Calculated properties

| formula | system | functional | remark | segregation energy from the same defect in bulk NiSi2 (negative if bound) [eV] |
|---|---|---|---|---|
| diffusion of the pair of substitutional C and a vacancy on Si sites along the Σ11 (113)[1-10] symmetric tilt grain boundary in fluorite NiSi2 | - | PBEsol | not checked against measurements; the defect's lowest form includes an antisite, and might come apart | -1.58 |
| diffusion of the interstitial C along the coincidence interface of Si-terminated NiSi2(111) with Ti-terminated TiN(111) | surface cell ratio 7:12, misorientation 10.9°, ε1 = -2.8% and ε2 = -2.8% in TiN | r²SCAN | this method missed its lab check; an idealized interface | -2.39 |